MoO$_{2}$Br$_{2}$* + SiI$_{3}$* → MoO$_{2}$Br* + SiBrI$_{3}$* on Mo/Si-terminated t-MoSi$_{2}$(110) was studied in harmonic transition-state theory on rev-vdW-DF2 (remark: this method missed its lab check on barriers; a much lower path may exist), where its base-10 logarithm of the per-site forward rate constant in s⁻¹ at 200 °C and unit coverages equals -0.7, its base-10 logarithm of the per-site forward rate constant in s⁻¹ at 300 °C and unit coverages equals 1.7, its base-10 logarithm of the per-site forward rate constant in s⁻¹ at 400 °C and unit coverages equals 3.4 and its log10 of the backward rate constant in site⁻¹ s⁻¹ at 300 °C and unit coverages equals 7.3.
Within harmonic transition-state theory on r2SCAN+rVV10//rev-vdW-DF2, the reaction Al(CH3CH(CH2)CH3)(dmap)* → Al(CH3CH(CH2)CH3)* + dmap* on Al-terminated NiAl(100) (dmap: 1-dimethylamino-2-propoxide) (remark: the same calculation in rev-vdW-DF2 missed its lab check on barriers; DFT didn't follow the whole path) is found to have a log₁₀ of the forward rate constant k$_{f}$ (s⁻¹) at 200 °C of 3.2, a log₁₀ of the forward rate constant k$_{f}$ (s⁻¹) at 300 °C of 4.9, a log₁₀ of the forward rate constant k$_{f}$ (s⁻¹) at 400 °C of 6.1 and a log10 of the backward rate constant in site⁻¹ s⁻¹ at 300 °C and unit coverages of 2.3.